[HSE06 hybrid DFT] Ba8La15SbO32 (space group R-3m): theoretical band gap = 3.43 eV
[r2SCAN meta-GGA] α-Ti3AlC2, dilute solid solution of platinum: heat of solution of Pt = -1.09 eV, heat of solution of Pt at saturation = 1.32 eV, change of volume by one atom of Pt = -1.1 Å³
[r2SCAN meta-GGA] Ba2Mg6Sn3 (space group P-62m): bulk modulus = 37 GPa
[r2SCAN meta-GGA] K2NiF4-type Sr2TiO4 (001) (remark: with the H2O split): adsorption energy of H2O on a metal or metalloid ion = -1.46 eV, adsorption energy of CO on a metal or metalloid ion less that of H2O = 1.16 eV